LiCd$_2$InS$_4$ in #8 / HSE06 / total magnetic moment per atom 0.0 Bohr magnetons per atom
V$_2$WO$_8$ in #5 / r²SCAN with spin-orbit coupling / valence-band-edge spin splitting calculated with r²SCAN 0.000 meV / valence-band-edge Rashba constant calculated with r²SCAN 0.00 eV Å / r²SCAN spin-splitting energy ΔE at the CBM 28 meV / CBM Rashba splitting parameter calculated with r²SCAN 0.34 eV Å / r²SCAN single-axis weight of the spin polarisation at the bottom of the conduction band 70 %
Na$_2$CoS$_2$ in #72 / HSE06 / theoretical bandgap energy 3.3 eV
MoReAlGe$_3$ in #129 / PBE / ΔH$_f$ -0.2 eV per atom
GdAuSn in #186 / PBE / total magnetic moment per atom 0.0 Bohr magnetons per atom
KCd$_2$InTe$_4$ in #121 / PBE / total magnetic moment per atom 0.0 Bohr magnetons per atom
Ag$_2$BaO$_2$ in #141 / HSE06 / theoretical bandgap energy 3.1 eV
Zr$_2$Al$_3$C$_4$ in #194 / r2SCAN / G 162 GPa / Young's modulus (Y) 384 GPa [lab value: Zr2Al3C4 (P63mc): shear modulus 152 GPa (ceramic), Young's modulus 362 GPa (ceramic)]
Cu$_4$WS$_5$ in #216 / r²SCANh / theoretical smallest valence-to-conduction band separation at the same k-point 1.33 eV / ρ$_{calc}$ 4.16 g/cm3 / energy relative to competing phases 144 meV per atom
Sr2ZnO2I2 in Cmce / r²SCAN+rVV10 / G 23 GPa / Young's modulus (Y) 55 GPa
BaPt$_3$ZnAl$_4$ in #63 / PBEsol / ρ$_{calc}$ 8.76 g/cm3 / DOS at E$_F$ 0.42 per eV per atom
PtGeTe in #14 / r²SCAN+rVV10 / mean atomic volume 21 Å³ per atom
RbMnZrF7 in Cmcm / r²SCAN+U / transport spin polarization for the optimal current direction 0.0 % / maximum altermagnetic spin splitting 0.00 eV / average AM spin splitting 0.000 eV
KLaMgMoO6 in F-43m / r2SCAN / mean atomic volume 12 Å³ per atom
CePt$_3$B in #99 / r2SCAN / ρ$_{calc}$ 14.89 g/cm3 / energy relative to competing phases -69 meV per atom / cohesive energy of the solid 6.41 eV per atom / DOS at E$_F$ 0.48 per eV per atom
GdAcIr$_3$Ga in #160 / r2SCAN (remark: the magnetic order is undecided) / max. atomic moment 7.04 μB / volume magnetization μ$_{0M}$ 0.72 T / magnitude of the spin polarization at the Fermi level 8 % / E(lowest non-FM order) − E(FM) 0.0 meV per magnetic atom
Ca$_2$SiB$_7$ in #65 / r2SCAN / ΔH$_f$ -0.5 eV per atom
potassium hexafluoronickelate(IV) (K$_2$NiF$_6$) in #225 / r²SCAN+U / mean atomic volume 14 Å³ per atom
Rb$_2$Ag$_2$SiTe$_4$ in #68 / r²SCAN+rVV10 / total magnetic moment per atom 0.0 Bohr magnetons per atom
CsCl-type thallium(I) bromide in #221 / PBE / ρ$_{calc}$ 7.09 g/cm3 / energy relative to competing phases 45 meV per atom / cohesive energy of the solid 2.53 eV per atom [lab value: density 7.54 g/cm³ (single crystal, 240 K), cohesive energy 2.4 eV per atom]
BaCaTiO$_4$ in #12 / PBE / ρ$_{calc}$ 4.23 g/cm3 / cohesive energy of the solid 6.06 eV per atom
K$_2$Sr$_2$W$_3$O$_{12}$ in #21 / HSE06 / theoretical bandgap energy 5.9 eV
phosphorus pentabromide (PBr$_5$) in #194 / HSE06 / theoretical smallest valence-to-conduction band separation at the same k-point 1.13 eV
TbCuGe in P63/mmc, no spin / r2SCAN / mean atomic volume 19 Å³ per atom
Cs2CuHg2O4 in P2/m / r²SCAN+rVV10 / E(lowest non-FM order) − E(FM) -26 meV per magnetic atom
PbRuO3 in Fd-3m / r²SCAN+rVV10 / ΔH$_f$ -1.2 eV per atom
UO2Cl in C2/m / r²SCAN+rVV10 / bulk modulus B$_0$ 53 GPa
LTT Pr$_2$NiO$_4$ / r²SCAN+U / ΔH$_f$ -2.9 eV per atom
CsTl4Cl5 in Cmcm / PBE / theoretical smallest valence-to-conduction band separation at the same k-point 2.92 eV
IrTeBr in #156 / r²SCAN+rVV10 / theoretical bandgap energy 1.2 eV
LiCu3Ni4O8 in C2/m / r2SCAN (remark: the magnetic order is undecided) / total magnetic moment per atom 0.1 Bohr magnetons per atom
LiNiRuO4 in Imma / r²SCAN+U / mean atomic volume 11 Å³ per atom